| compound | space group | case | theory | remark | result |
|---|---|---|---|---|---|
| m-HfO₂ | - | substitutional arsenic on the hafnium site (As(Hf)), charge 0, spin 1/2, about C1 symmetry, nucleus: O with 1 As at 1.81 Å and 2 Hf at 2.12 to 2.14 Å, 1.81 Å from the atom with the most spin | PBEsol on HSE06 geometries | this charge is never the stable one | ¹⁷O isotropic hyperfine coupling constant -6.01 MHz; oxygen-17 anisotropic hyperfine constant b, defined by A∥ = a + 2b -8.87 MHz; oxygen-17 quadrupole coupling constant (QCC) -5.04 MHz; Voronoi spin population of the atom 0.052 electrons |
| diamond cubic Si | Fd3̄m | cadmium at an interstitial site (Cdᵢ), overall spin moment 0 μB when the defect charge is +2, 1 μB when it is +1 | HSE06 | one charge is never the lowest (negative U) | ΔQ in the one-dimensional configuration coordinate diagram (+2/+1) 0.30 amu^½ Å; maximum displacement of any atom between the q = +2 and q = +1 geometries 0.01 Å |
| monolayer of SnTe isostructural with SnS | - | geometry optimization started from a polar phase | HSE06 on r2SCAN+rVV10 geometries | not checked against measurements | valence band maximum relative to the vacuum above (at 0.80 of the way from Γ to X) -4.304 eV; E_CBM at wave vector 0.83 × ΓY w.r.t. the vacuum above the top surface -3.205 eV |
| β-Si3N4(0001) with 6.0 NH2 and 6.0 NH per nm² | - | reaction N-H* + SiH(NMe2)3 → N-SiH(NMe2)2* + HNMe2 (first ligand exchange), 1.50 nm² cell | ωB97M-V//r2SCAN+rVV10 with a CCSD(T) cluster correction | not checked against measurements | adsorption energy before reaction (negative if bound) -0.67 eV; net reaction energy including product desorption, from separated reactants to separated products -0.57 eV; reaction energy to the adsorbed product state, referenced to the separated reactants, before desorption -0.96 eV; energy needed to release the adsorbed product into the gas phase 0.39 eV |
| sapphire (Al₂O₃) | - | substitutional chlorine on the oxygen site complexed with an aluminum vacancy (Cl(O)–V(Al)), q = -1, S = 1/2, approximately C1 symmetry | r2SCAN on HSE06 geometries | - | total aluminum spin population -0.01 electrons; total chlorine spin population 0.07 electrons; total oxygen spin population 0.93 electrons |
| single Cu adatom on Al-substituted Mo(110) (Al in 1/4 of the top layer) | - | - | RPBE | not checked against measurements; the added element's arrangement is assumed | E_d (hopping, easiest direction) 0.353 eV |
| gas-phase dissociation SiMeCl2 → SiMeCl + Cl | - | - | B2GP-PLYP-D3(BJ)//ωB97X-D3(BJ) | not checked against measurements | 0 K bond dissociation energy 3.37 eV |
| SiH3OC(CH3)(CHC(CH3)(O)) adsorbed on Ir(211) | - | - | detailed balance with unit sticking on rev-vdW-DF2 | this method missed its lab check on binding energies; a lower, chelated state may have been missed; some starts fell apart, so it may be short-lived | base-10 logarithm of the desorption rate constant in s⁻¹ at 200 °C -10.5; base-10 logarithm of the desorption rate constant in s⁻¹ at 300 °C -5.3; base-10 logarithm of the desorption rate constant in s⁻¹ at 400 °C -1.8 |
| dissociative electron attachment to gas-phase FeF₂(CO)₄ producing FeF₂(CO)₃⁻ and CO | - | - | ωB97M-V//ωB97X-D3(BJ) | not checked against measurements; a ground state's spin is unsure | thermodynamic threshold energy at 0 K -1.71 eV |
| amorphous phase of InGaZnO₄ (270 K/ps quench) | - | Ga atom (bonded to 4 O at 1.83 to 1.86 Å), pristine structure from quench run 1 | r2SCAN | such values missed their lab check; a learned potential made the glass | ⁷¹Ga NMR quadrupolar coupling parameter C_Q 15.8 MHz; electric-field-gradient (EFG) asymmetry η 0.56 |
| S⁻ production by DEA to gas-phase MoSCl₄ with MoCl₄ as the neutral fragment | - | - | ωB97M-V//ωB97X-D3(BJ) | not checked against measurements; unsure, as CCSD(T) disagrees | thermodynamic threshold energy at 0 K 0.30 eV |
| bare ruthenium(0001) | - | (dimethylamino)trimethylsilane adsorbed, supercell area of 1.01 nm² | r2SCAN+rVV10 | - | change in the cell's dipole moment on adsorption (positive if its positive end points outward) 0.90 e Å; work function change upon adsorption -1.63 eV; zero-point energy (ZPE) contribution to the adsorption energy -0.02 eV; harmonic entropy change of adsorption, ΔS_ads(250 °C, 1 bar) -203 J/(mol K) |
| Cl₄MoO | P1̄ | - | rev-vdW-DF2 | has imaginary modes | highest phonon wavenumber, LO-TO splitting not included 1001 cm⁻¹; zero-point vibrational energy (ZPVE) 0.043 eV per atom; vibrational entropy S_vib(298 K), per mol f.u. 198.1 J/(mol K) |
| gas-phase ion-pair formation e⁻ + SiMe2(NHMe) → SiMe2⁻ + NHMe⁺ (rearranged) + e⁻ | - | - | PBE0-D3(BJ)//ωB97X-D3(BJ) | not checked against measurements | thermodynamic threshold energy at 0 K 8.78 eV |
| layered hexagonal phase of AlN containing calcium at 25% and hafnium at 25% of the cation sites, constrained to stay flat | - | zero pressure, one Al₂₄Ca₁₂Hf₁₂N₄₈ SQS | PBEsol | not checked against measurements | lattice parameter a 3.583 Å; cell length c 4.463 Å |
| cyclo[CH(SiH3)CHCHCHCH] adsorbed on Sc/Si-terminated ScSi(010) (axes c < a < b) | - | - | detailed balance with unit sticking on r2SCAN+rVV10//rev-vdW-DF2 | the same calculation in rev-vdW-DF2 missed its lab check on binding energies; the program warned about an electronic state | base-10 logarithm of the desorption rate constant in s⁻¹ at 200 °C -6.3; base-10 logarithm of the desorption rate constant in s⁻¹ at 300 °C -2.1; base-10 logarithm of the desorption rate constant in s⁻¹ at 400 °C 0.9 |
| fluorinated MgO(111), with 13.1 bridging F per nm² | - | - | HSE06//r2SCAN+rVV10 | a thin slab's edges, which may be those of its other face | vacuum-aligned VBM energy -8.96 eV; CBM vs. vacuum -1.79 eV |
| gas-phase dissociation MoMeF5 → MoF5 + CH3 | - | - | PBE0-D3(BJ)//ωB97X-D3(BJ) | not checked against measurements | 0 K bond dissociation energy 1.03 eV |
| H-covered Ge(111) with one adatom bound to each topmost Ge | - | etch step (*Ge)3GeH + HBr(g) → (*Ge)2GeHBr + *GeH (HBr breaking the Ge-Ge back bond), in-plane cell area of 1.25 nm² | HSE06-D3(BJ)//r2SCAN+rVV10 with a ωB97M-V cluster correction | not checked against measurements | reactant adsorption energy (negative if bound) -0.15 eV; reaction energy from separated reactants to product 0.17 eV |
| gas-phase reaction NI2 → NI + I | - | - | ωB97M-V//PBE0-D3(BJ) | not checked against measurements | bond dissociation enthalpy at 298 K 114.2 kJ mol⁻¹; reaction Gibbs free energy at 298 K and 1 bar 80 kJ mol⁻¹; reaction Gibbs free energy at 500 K and 1 bar 57 kJ mol⁻¹; reaction Gibbs free energy at 700 K and 1 bar 34 kJ mol⁻¹ |
| amorphous SiOCN network in which 11% of the atoms are hydrogen (simulation cell Si₄₀O₄₀N₁₈C₁₀H₁₄) | - | one Ar atom, at the limiting constriction of one cell, ringed by 9 Si, 2 C, 4 N and 3 O atoms, centre 1.92 Å from the nearest atom of the unperturbed matrix, nearest contact Ar–H at 2.41 Å | r2SCAN+rVV10 | the glass is a bond-switching model | jump distance 8.5 Å; maximum net displacement of a glass atom in the jump over the barrier 0.2 Å; energy barrier for that single jump from its higher-energy side at coarser settings 1.23 eV; single-hop migration barrier from the deeper site (coarser settings) 1.51 eV |
| the gas-phase dissociative ionization e⁻ + ZnCl(OAc) → ZnCl + OAc⁺ (rearranged) + 2 e⁻ | - | - | B2GP-PLYP-D3(BJ)//ωB97X-D3(BJ) | not checked against measurements | thermodynamic threshold energy at 0 K 11.94 eV |
| indium zinc oxide (amorphous, 2 In per 1 Zn) | - | Zn atom (bonded to 5 O at 1.98 to 2.17 Å), pristine structure from quench run 1 | r2SCAN | such values missed their lab check; a learned potential made the glass | ⁶⁷Zn C_Q 25.9 MHz; electric-field-gradient (EFG) asymmetry η 0.14 |
| amorphous SiO2 with 4.1 OH per nm² | - | reaction O-H* + HfCp(NMe2)3 → O-Hf(C5H5)(NMe2)2* + HNMe2 (HfCp(NMe2)3 = (cyclopentadienyl)tris(dimethylamido)hafnium) at a full inhibitor layer of methanesulfonic acid (bound by MeSO3H + OH* → CH3SO3* + H2O; 3.4 per nm²), 1.45 nm² cell | HSE06-D3(BJ)//r2SCAN+rVV10 | not checked against measurements; a spectator ligand has slipped on or left its metal; one patch of a glass that a learned potential made; the slab has a lower form | E(adsorbed products) − E(separated reactants) 0.66 eV; net reaction energy with reactants and products at infinite separation 1.25 eV |